Simulation summary

crystal & space group & case & theory & remark & result \\
\hline
BaV2P2 & I4/mmm & - & GGA-PBEsol & - & density of states N(E) averaged over approximately E_F ± 0.4 eV 0.653 states/eV per atom \\
Ta4IrC2 & Cmcm & - & HSEsol & - & density of states N(E) averaged over approximately E_F ± 0.4 eV 0.392 states/eV per atom \\
Ti3Zn2N & P4_132 & neutral hydrogen interstitial, periodic cell with 24 atoms & HSE & - & density of states N(E) averaged over approximately E_F ± 0.4 eV 0.654 states/eV per atom \\
LaCoIr & Imma & - & WC & - & density of states N(E) averaged over approximately E_F ± 0.4 eV 1.247 states/eV per atom \\
UAsS & I4/mmm & neutral missing arsenic atom, periodic cell with 30 atoms & r²SCAN & - & density of states N(E) averaged over approximately E_F ± 0.4 eV 0.800 states/eV per atom; electron spin polarization in an energy window around E_F 79.61 %; largest single-site spin moment (m_max) 2.372 μB \\
CaAg6Al6 & C2/m & neutral Ca-on-Ag antisite (site 1 of 3), 26-atom cell & DFT-LDA & - & density of states N(E) averaged over approximately E_F ± 0.4 eV 0.276 states/eV per atom \\
Si4C3Ge & Pmn2_1 & arsenic at the carbon position (site 1 of 3), site fraction 1/12 & MS-PBEl & - & density of states N(E) averaged over approximately E_F ± 0.4 eV 0.132 states/eV per atom \\
Fe3Al4 & C2/m & - & HSE & - & density of states N(E) averaged over approximately E_F ± 0.4 eV 0.214 states/eV per atom; electron spin polarization in an energy window around E_F -16.82 %; largest single-site spin moment (m_max) 2.648 μB \\
MgCr5Se8 & I-4m2 & sulfur at the selenium position (next to 4 Cr), site fraction 1/16 & DFT-LDA & - & density of states N(E) averaged over approximately E_F ± 0.4 eV 0.318 states/eV per atom; electron spin polarization in an energy window around E_F 97.37 %; net μ_spin per cell 32 μB; largest single-site spin moment (m_max) 3.612 μB \\
RuFeAl2 & Fm-3m & lead at the aluminum position, site fraction 1/16 & r²SCAN & doubtful: the cells may be in different spin or electronic states, so their differences needn't come from the stated change & density of states N(E) averaged over approximately E_F ± 0.4 eV 0.547 states/eV per atom; electron spin polarization in an energy window around E_F -58.55 %; net μ_spin per cell 11.77 μB; largest single-site spin moment (m_max) 1.811 μB \\
TaNb & Fd-3m & hafnium at the niobium position, site fraction 1/16 & rev-vdW-DF2 & - & density of states N(E) averaged over approximately E_F ± 0.4 eV 1.416 states/eV per atom \\
Sc3Pt7Si4 & P-1 & neutral Pt vacancy (next to 5 Pt, 4 Sc and 3 Si), 28-atom cell & GGA-PBEsol & - & density of states N(E) averaged over approximately E_F ± 0.4 eV 0.475 states/eV per atom \\